Simulation summary

Calculations on Sr$_{3}$ZnTaNbO$_{9}$ (space group #156) with HSEsol (remark: doubtful: it includes the strain energy of another functional's geometry) yield a formation energy referenced to the P$\bar{3}$m1 phases of Sr$_{3}$ZnTa$_{2}$O$_{9}$ and Sr$_{3}$ZnNb$_{2}$O$_{9}$ of -0.092 meV atom⁻¹.